DFT results

1. Ni₂SiO₄ in Fd3̄m: GAM theoretical maximum gap around the Fermi energy 0.744 eV, theoretical energy separation between the highest filled and lowest empty states 0.744 eV
2. La₃P₂S in P3̄m1, (112̄0) surface, 10.5-Å-thick slab: optB86b-vdW (remark: doubtful: it includes the strain energy of another functional's geometry) specific surface energy 1.4 J m⁻²
3. low quartz (SiO₂), Re dopant on a Si site (Re(Si)), substituted fraction x = 1/9: HSE length of lattice vector c 5.697 Å, mean distance between the dopant and its 4 nearest neighbours 1.870 Å, relative change in mean atomic volume 4.745 %
4. AgCuAl in I4mm, (100) surface, 4.7-Å-thick slab: r²SCAN specific surface energy 1.4 J m⁻²
5. MgMnPd₆ in I4mm, (100) surface, 9.7-Å-thick slab: v2-sregTM vacuum work function 4.7 eV
6. MoMnNi₁₄ in P4/mmm, Fe dopant on a Ni site (Fe(Ni)) (site 1 of 5), substituted fraction x = 1/28: BEEF-vdW average DOS within approximately ±0.4 eV of the Fermi level 1.258 states/eV per atom, electron spin polarization in an energy window around EF -29.49 %, net spin magnetic moment per cell 19.49 Bohr magnetons, largest single-site spin moment (m_max) 3.362 Bohr magnetons
7. rock-salt ThC in Fm3̄m, (001) surface, 10.6-Å-thick slab: r²SCAN average distance from each atom to its closest neighbor 2.457 Å, vertical distance between the film's topmost and bottommost nuclei 7.953 Å, shortest interatomic contact 2.444 Å
8. HfRhPdSn in F4̄3m: r²SCAN+rVV10+SOC average DOS within approximately ±0.4 eV of the Fermi level 0.536 states/eV per atom
9. Mg₃ZnIn in C2/m: PBEsol+D3(BJ) (remark: doubtful: it includes the strain energy of another functional's geometry) formation enthalpy -0.1 eV/atom
10. Bi₂O₃ in Pbcn: HSE theoretical maximum gap around the Fermi energy 2.975 eV, theoretical energy separation between the highest filled and lowest empty states 2.975 eV [expt.: Bi2O3 (phase not stated): band gap = 2.8 eV (n-type electrode)]
11. Zr6Ni2LiCu3Al6 in P-6: GGA-PBEsol theoretical energy gap 0.0 eV
12. CaHfIr in P4/nmm: GGA-PBEsol elastic tensor component C33 81.57 GPa, elastic tensor component C44 11.41 GPa, isotropic Poisson ratio (VRH) 0.380, longitudinal wave speed cL in a polycrystal 3.257 km/s, transverse sound velocity vt of the polycrystalline aggregate 1.432 km/s, Debye temperature ΘD from the average sound velocity 167.3 K
13. MgCN₂ in P6₃/mmc, (112̄0) surface, 8.1-Å-thick slab: HSEsol (remark: doubtful: it includes the strain energy of another functional's geometry) specific surface energy 0.8 J m⁻²
14. YCu₃Ga₂ in P6₃/mmc, (101̄0) surface, 7.1-Å-thick slab: HISS vacuum work function 4.2 eV
15. AgCuAu2Sn2 in Cmme, (010) surface, 13.3 Å film: r²SCAN+D3(BJ)+SOC vacuum work function 4.6 eV
16. Sr₂Pt₂SbAs₃ in Amm2: PET-OMat-S (machine-learned potential) volume per atom 24 Å³/atom
17. TiSn₂ in Fddd, (010) surface, 4.8-Å-thick slab: HSEsol (remark: doubtful: it includes the strain energy of another functional's geometry) specific surface energy 1.0 J m⁻²
18. TiB in Pnma, (110) surface, 4.1-Å-thick slab: r²SCAN vacuum work function 4.0 eV
19. Sr4PbO5 in I4, neutral Cu interstitial, 30-atom cell, from the pure elements: SevenNet-0 (machine-learned potential) ΔEf 3.3 eV
20. NbCuTe₂ in P2₁/m, (001) surface, 20.6-Å-thick slab: GGA-PBEsol specific surface energy 0.6 J m⁻²
21. Al₅As₃Sb₂ in R3m: r²SCAN formation enthalpy -0.4 eV/atom
22. Ta2WMoP4 in P-6m2, neutral P vacancy (next to 3 Mo and 3 Ta), 32-atom cell, from the pure elements: r²SCAN+D3(BJ) (remark: doubtful: it includes the strain energy of another functional's geometry) ΔEf 4.2 eV
23. SrAg₅Al₇ in Cm, neutral Ag monovacancy (V(Ag)) (12-fold site), 26-site supercell: GGA-PBEsol average DOS within approximately ±0.4 eV of the Fermi level 0.273 states/eV per atom
24. SbS₂ in C2/m: MACE-MPA-0 (machine-learned potential) (remark: doubtful: it includes the strain energy of another functional's geometry) formation enthalpy -0.2 eV/atom
25. TaP in I4₁md, Mn dopant on a Ta site (Mn(Ta)), substituted fraction x = 1/18: r²SCAN energy of substitution 2.0 eV
26. PdPtCo₂Ge₂ in P4mm, neutral Ge on the Co site (Ge(Co)), 24-site supercell: r²SCAN average outward displacement of the defect's nearest neighbors 0.027 Å, max. displacement of host atoms 0.278 Å
27. Pd₂NiZn in P4/mmm, neutral Ni monovacancy (V(Ni)), 32-atom supercell, referenced to the pure elements: GGA-PBEsol ΔEf 0.8 eV
28. Co₂BiO₆ in P3̄1m, (112̄0) surface, 9.7-Å-thick slab: r²SCAN total magnetic moment per atom 0.3 μ_B/atom
29. Cs₂Y₂S₃Te in P3m1, (112̄0) surface, 10.3-Å-thick slab: HSE electron affinity χ 1.6 eV
30. Ag₂CuZn₃ in Cmmm, (010) surface, 12.6-Å-thick slab: GGA-PBEsol specific surface energy 1.3 J m⁻²
31. PdZnIn₄ in P4/mmm, (101) surface, 7.4-Å-thick slab: HSE vacuum work function 4.0 eV
32. SnSi₈C in P1, neutral Si monovacancy (V(Si)) (site 7 of 8), 30-atom supercell, referenced to the pure elements: SOGGA (remark: doubtful: it includes the strain energy of another functional's geometry) ΔEf 3.1 eV